Computed values

crystal	system	method	remark	result
H-occupied O vacancy in amorphous In-Hf oxide with In:Hf = 5:1	averaged over sites	DD-PBE0 + transition-state theory with r2SCAN prefactors	a learned potential made the glass; not checked against measurements; in r2SCAN it would probably ionise first at some sites	log10 of the hop rate (s⁻¹) for the lowest-barrier jump of metal-bound H to form a hydroxyl, charge state +1, 100 °C -2.6; log10 of the hop rate (s⁻¹) for the lowest-barrier jump of metal-bound H to form a hydroxyl, charge state +1, 250 °C 1.8; log10 of the hop rate (s⁻¹) for the lowest-barrier jump of metal-bound H to form a hydroxyl, charge state +1, 400 °C 4.3
H-occupied O vacancy in amorphous In-La oxide with In:La = 5:1	averaged over sites	HISS + transition-state theory with r2SCAN prefactors	a learned potential made the glass; not checked against measurements; in r2SCAN it would probably ionise first at some sites	log10 of the jump rate in Hz at 100 °C, lowest-barrier H hop between metal neighbours, charge state +1 -19.8; log10 of the jump rate in Hz at 250 °C, lowest-barrier H hop between metal neighbours, charge state +1 -10.3; log10 of the jump rate in Hz at 400 °C, lowest-barrier H hop between metal neighbours, charge state +1 -5.0
Cl interstitial in amorphous In-Ga-Zn-O (In:Ga:Zn = 2:1:1)	averaged over sites	HSE06 (relaxed in HSE06) + transition-state theory with r2SCAN prefactors	a learned potential made the glass; not checked against measurements; a lower hop is often missed; one hop doesn't show how mobile it is	log10 ν for the lowest-barrier Cl move to another site, ν in s⁻¹, q = -1, at 100 °C -8.7; log10 ν for the lowest-barrier Cl move to another site, ν in s⁻¹, q = -1, at 250 °C -2.4; log10 ν for the lowest-barrier Cl move to another site, ν in s⁻¹, q = -1, at 400 °C 1.2
missing oxygen atom in amorphous In-Si-Zn oxide with In, Si and Zn in the atomic ratio 3:1:2	averaged over sites	DD-PBE0 + transition-state theory with r2SCAN prefactors	a learned potential made the glass; not checked against measurements	log10 of the vacancy hop rate (s⁻¹), lowest-barrier hop, charge state +2, 100 °C 3.1; log10 of the vacancy hop rate (s⁻¹), lowest-barrier hop, charge state +2, 250 °C 6.0; log10 of the vacancy hop rate (s⁻¹), lowest-barrier hop, charge state +2, 400 °C 7.6
interstitial F in amorphous In-Ga-Zn oxide (In:Ga:Zn = 5:1:6)	mean over sites	HSE06 (relaxed in HSE06) + transition-state theory with r2SCAN prefactors	a learned potential made the glass; not checked against measurements; a lower hop is often missed; one hop doesn't show how mobile it is	log10 ν for the lowest-barrier F move to another site, ν in s⁻¹, q = -1, at 100 °C 0.6; log10 ν for the lowest-barrier F move to another site, ν in s⁻¹, q = -1, at 250 °C 4.2; log10 ν for the lowest-barrier F move to another site, ν in s⁻¹, q = -1, at 400 °C 6.1
Cl-for-O substitution in amorphous Ga-Zn oxide with 2 Ga to every 1 Zn	averaged over sites	HSE06 (relaxed in HSE06) + transition-state theory with r2SCAN prefactors	a learned potential made the glass; not checked against measurements; a lower hop is often missed; one hop doesn't show how mobile it is	log10 ν for the lowest-barrier Cl move to another site, ν in s⁻¹, q = +1, at 100 °C -10.2; log10 ν for the lowest-barrier Cl move to another site, ν in s⁻¹, q = +1, at 250 °C -3.5; log10 ν for the lowest-barrier Cl move to another site, ν in s⁻¹, q = +1, at 400 °C 0.2
interstitial oxygen in amorphous InGaZnO4	averaged over sites	HISS + transition-state theory with r2SCAN prefactors	a learned potential made the glass; not checked against measurements; it may sooner change its charge at most sites; a lower hop is often missed	log10 of the lowest-barrier hop rate per second, charge 0, O-O bond passing to another pair of O, at 100 °C -9.2; log10 of the lowest-barrier hop rate per second, charge 0, O-O bond passing to another pair of O, at 250 °C -2.9; log10 of the lowest-barrier hop rate per second, charge 0, O-O bond passing to another pair of O, at 400 °C 0.6
H-occupied O vacancy in amorphous Sn-Zn oxide with Sn:Zn = 1:1	averaged over sites	HSE06 + transition-state theory with r2SCAN prefactors	a learned potential made the glass; not checked against measurements; only 4 of 12 sites gave a value	log10 of the jump rate in Hz at 100 °C, lowest-barrier H hop between metal neighbours, charge state +1 -2.1; log10 of the jump rate in Hz at 250 °C, lowest-barrier H hop between metal neighbours, charge state +1 2.2; log10 of the jump rate in Hz at 400 °C, lowest-barrier H hop between metal neighbours, charge state +1 4.6
interstitial hydrogen in amorphous indium magnesium oxide (In:Mg = 5:1)	averaged over sites	HSE06 (relaxed in HSE06) + transition-state theory with r2SCAN prefactors	a learned potential made the glass; not checked against measurements; in r2SCAN it would probably ionise first at some sites; leaves out hops that are too fast for the theory, which lowers the mean	log10 of the jump rate in Hz at 100 °C, lowest-barrier H hop between metal neighbours, charge state -1 3.0; log10 of the jump rate in Hz at 250 °C, lowest-barrier H hop between metal neighbours, charge state -1 5.8; log10 of the jump rate in Hz at 400 °C, lowest-barrier H hop between metal neighbours, charge state -1 7.3
interstitial hydrogen in amorphous tin zinc oxide (Sn:Zn = 2:1)	averaged over sites	HSE06 + transition-state theory with r2SCAN prefactors	a learned potential made the glass; not checked against measurements; in r2SCAN it would probably ionise first at most sites; a larger cell would probably lower r2SCAN's barrier at some sites	log10 of the jump rate in Hz at 100 °C, lowest-barrier H hop between metal neighbours, charge state -1 2.4; log10 of the jump rate in Hz at 250 °C, lowest-barrier H hop between metal neighbours, charge state -1 5.5; log10 of the jump rate in Hz at 400 °C, lowest-barrier H hop between metal neighbours, charge state -1 7.2
missing oxygen atom in amorphous In-Ga-Mg oxide with In, Ga and Mg in the atomic ratio 1:1:1	averaged over sites	HISS + transition-state theory with r2SCAN prefactors	a learned potential made the glass; not checked against measurements; in r2SCAN it would probably ionise first at most sites; a larger cell would probably lower r2SCAN's barrier at most sites	log10 of the vacancy hop rate (s⁻¹), lowest-barrier hop, charge state 0, 100 °C -13.6; log10 of the vacancy hop rate (s⁻¹), lowest-barrier hop, charge state 0, 250 °C -5.8; log10 of the vacancy hop rate (s⁻¹), lowest-barrier hop, charge state 0, 400 °C -1.4
interstitial oxygen in amorphous gallium zinc oxide (Ga:Zn = 1:1)	averaged over sites	HSE06 + transition-state theory with r2SCAN prefactors	a learned potential made the glass; not checked against measurements; it may sooner change its charge at most sites; a lower hop is often missed	log10 of the lowest-barrier hop rate per second, charge 0, O-O bond passing to another pair of O, at 100 °C -5.7; log10 of the lowest-barrier hop rate per second, charge 0, O-O bond passing to another pair of O, at 250 °C -0.3; log10 of the lowest-barrier hop rate per second, charge 0, O-O bond passing to another pair of O, at 400 °C 2.6